Ba3Fe2Ge4O14 (space group C2, #5); r²SCAN+U; energy above hull 4 meV/atom; density 5.17 g/cm³
CsK2HgBr5 (space group Immm); r²SCAN+rVV10 shifted to the HSE06 gap; refractive index at long wavelengths 1.82; electronic permittivity 3.32; refractive index at 589 nm 1.90; birefringence at long wavelengths 0.064; birefringence at 589 nm 0.076; onset of direct absorption at 1 per μm 3.00 eV